DFT results

formula; space group; system; theory; remark; result
corundum (Al₂O₃); -; La–Si defect pair (LaAl–SiAl), charge 0, spin 1/2, about C1 symmetry, nucleus: O with 3 Al at 1.81 to 2.01 Å, 2.35 Å from the atom with the most spin; DD-PBE0 on HSE06 geometries; this charge is never the stable one; "isotropic hyperfine parameter a for ¹⁷O -104 MHz; anisotropic ¹⁷O hyperfine coupling constant b (A∥ = a + 2b) -12.8 MHz; nuclear quadrupole coupling constant of ¹⁷O 2.15 MHz; Voronoi spin population of the atom 0.094 electrons"
amorphous InGaZnO_x (In/Ga/Zn molar ratio 3/1/1); -; "Zn atom (bonded to 4 O; 2.89 Å from the defect) at an O vacancy (charge 0; the missing O was bonded to 3 In and 1 Zn; nearest metals In at 2.0 Å, In at 2.1 Å, Zn at 2.5 Å, In at 2.7 Å and Zn at 2.9 Å)"; HSE06 on r2SCAN geometries; "such values missed their lab check; a learned potential made the glass; it may ionize in a larger cell; the sign means little, as η is near 1"; ⁶⁷Zn quadrupolar coupling constant C_Q 21.1 MHz
stack of 6 WS₂ monolayers in AbA/BcB/AbA/BcB/CaC/AbA order from the bottom; -; sites labeled bottom to top, uppercase for anions and lowercase for cations; r2SCAN+rVV10; not checked against measurements; "VBM weight on layer 6 from the bottom 12 %; conduction band edge E_c at 0.53 of the Γ–K distance from the zone center, relative to the vacuum level on the upper side -4.194 eV; layer 1 contribution to the CBM (layers counted from the bottom) 10 %; layer 2 contribution to the CBM (layers counted from the bottom) 22 %; layer 3 contribution to the CBM (layers counted from the bottom) 38 %; layer 4 contribution to the CBM (layers counted from the bottom) 22 %"
reaction TaF₄(NiPr₂)(g) + e⁻ → TaF₃(NiPr₂)⁻(g, rearranged) + F(g); -; -; B2GP-PLYP-D3(BJ)//ωB97X-D3(BJ); not checked against measurements; 0 K thermochemical threshold energy 5.03 eV
wurtzite GaN; -; Li–Mg defect pair (LiGa–MgGa), net spin moment: 2 μB for charge +1, 1 μB for charge 0; HISS; "the same atoms are lower as another defect; such values missed their lab check"; "lattice relaxation energy in charge state +1, starting from the relaxed structure of charge state 0 1.06 eV; Huang–Rhys factor in charge state +1, starting from the geometry of charge state 0 26; effective phonon energy ħΩ in charge state +1, along the +1/0 configuration coordinate 38 meV; lattice relaxation energy in charge state 0, starting from the relaxed structure of charge state +1 1.18 eV; Huang–Rhys factor in charge state 0, starting from the geometry of charge state +1 26; effective phonon energy ħΩ in charge state 0, along the +1/0 configuration coordinate 43 meV"
AlH₂(CH₃)(a) → AlH₂(a) + CH₃(a) at the Al-terminated NiAl(100) surface; -; -; optB88-vdW//rev-vdW-DF2; this method puts whole depositions too far uphill; reaction energy E_rxn, non-interacting separate adsorbates -0.10 eV
clean tungsten (110) surface; -; ordered monolayer of the thiol C18H38S (R-SH → RS* + ½ H2, R = octadecyl); r2SCAN+rVV10 on rev-vdW-DF2 geometries; "not checked against measurements; a small difference, which magnifies errors"; "differential reaction energy per molecule from 3.54 to 4.04 molecules/nm² (negative = favorable) -3.8 eV; differential reaction energy per molecule from 4.04 to 4.72 molecules/nm² (negative = favorable) -4.2 eV"
rutile TiO₂ supercell (16 formula units) with 1 Ga substituting for Ti and 1 Cl for O; -; most stable ordering identified (Cm), optimized at zero stress, undistorted rutile axes labeled so that a ≤ b; DFT (PBEsol); "not checked against measurements; the rutile cell can't hold a distortion that may lower it; undoped rutile TiO2 comes out much too soft; includes local shifts around the defects"; "polar displacement parallel to a averaged over titanium sites 0.080 Å; mean polar off-centring of titanium along the b axis 0.080 Å; c component of the average Ti polar displacement 0.017 Å"
ordered Ga₀.₅Al₀.₅Sb; P4̄m2; Rh replacing Al (RhAl), chemically ordered alloy; r2SCAN+rVV10; -; Bader charge on Rh for defect charge state q = +1 -0.43 e
(110) surface of CuCl; -; reaction Cu(PMe3)2* + Cl* → Cu vacancy + CuCl(PMe3)2(g) at a top Cu atom (originally bonded to 3 Cl), 1.60 nm² surface cell; HSE06-D3(BJ)//r2SCAN+rVV10; "not checked against measurements; a state may be metastable; the whole slab distorted, so it may not be the real surface"; desorption energy of the volatile etch product 2.52 eV
RuO₄* dissociation to RuO₃* + O* on H/Ru(101̄5) with 14.8 H atoms/nm²; -; surface cell area 1.35 nm²; harmonic transition-state theory on r2SCAN+rVV10//rev-vdW-DF2; "the same calculation in rev-vdW-DF2 missed its lab check on clean surfaces' barriers; the layer has a lower arrangement that the search missed; may be too fast, as any rise to the separated fragments isn't counted; further bonds break past the saddle"; base-10 logarithm of the reaction probability per incident gas molecule at 300 °C, if not blocked by the layer 0.0
ordered Hf₀.₅Zr₀.₅O₂; Pc; Si–O defect pair (Si_Hf–Oᵢ), polar orthorhombic phase, Hf and Zr in alternate (001) planes, charge -1, spin 1/2, about C1 symmetry, nucleus: Zr with 8 O at 2.13 to 2.45 Å, 2.29 Å from the atom with the most spin; PBEsol on HSE06 geometries; this charge is never the stable one; "e²qQ/h (⁹¹Zr) -34.0 MHz; Voronoi spin population of the atom -0.008 electrons"